With PBEsol on HSE06 geometries, we obtain for Al on Zr's site next to La on Zr's site in HfZrO4 (Pc) (polar orthorhombic phase, Hf and Zr in alternate (001) planes, charge -1, spin 1/2, about C1 symmetry, nucleus: Al with 4 O at 1.82 to 1.87 Å, part of the defect, 2.82 Å from the atom with the most spin) (remark: this charge is never the stable one) a ²⁷Al C_Q of -8.81 MHz and a N↑ − N↓ in the atom's Voronoi cell of -0.004 electrons.

With DD-PBE0 on HSE06 geometries, we obtain for a defect pair of an yttrium atom occupying an aluminum lattice site and an oxygen vacancy defect (Y_Al–Vac_O) in corundum (Al2O3) (charge +1, spin 1/2, about C1 symmetry, nucleus: Al with 5 O at 1.82 to 1.95 Å, with the most spin) a ²⁷Al C_Q of 3.67 MHz and a N↑ − N↓ in the atom's Voronoi cell of 0.245 electrons.

Calculations on a defect pair of a silicon atom occupying an aluminum lattice site and an aluminum vacancy defect (Si_Al–Vac_Al) in AlN (charge +1, spin 3/2, about C1 symmetry, nucleus: Al with 4 N at 1.87 to 1.89 Å, 1.87 Å from the atom with the most spin) with PBEsol on HSE06 geometries (remark: the ground state is unsure; the sign means little, as η is near 1) yield a ²⁷Al C_Q of -2.87 MHz.

Calculations on a defect pair of an aluminum atom occupying a zirconium lattice site and a fluorine atom occupying an oxygen lattice site (Al_Zr–F_O) in baddeleyite (ZrO2) (charge +1, spin 1/2, on the O site with 3 Zr at a mean 2.09 Å, about C1 symmetry, nucleus: Al with 5 O at 1.85 to 1.98 Å, part of the defect, 2.93 Å from the atom with the most spin) with r2SCAN on HSE06 geometries (remark: a lower, rearranged state exists) yield a ²⁷Al C_Q of 9.74 MHz and a N↑ − N↓ in the atom's Voronoi cell of -0.004 electrons.